First-principles data

| Crystal | Case | Method | Remark | Calculated band gap (counting any defect levels) [eV] |
|---|---|---|---|---|
| Er-doped m-ZrO2 (P21/c), 6.25 cat% Er, with 1.56% compensating O vacancies | Zr30Er2O63 SQS supercell, one configuration, matched to the polar phase's (001) plane at -2% biaxial strain, own lowest-energy orientation | HSE06 on r2SCAN+rVV10 geometries | not checked against measurements; 4f levels left out | 5.16 |